First-principles data

A complex of an oxygen vacancy and a hafnium vacancy in m-HfO2 (charge -1, spin 1/2, on the O site with 3 Hf at a mean 2.08 Å, about C1 symmetry, nucleus: Hf with 7 O at 2.01 to 2.26 Å, 2.12 Å from the atom with the most spin) was studied in DD-PBE0 on HSE06 geometries (remark: this charge is never the stable one; the isotropic part lacks core polarization), where its A_iso(¹⁷⁷Hf) equals -21.8 MHz and its ¹⁷⁷Hf dipolar HFC A_dip (A∥ = A_iso + 2A_dip) equals -0.87 MHz.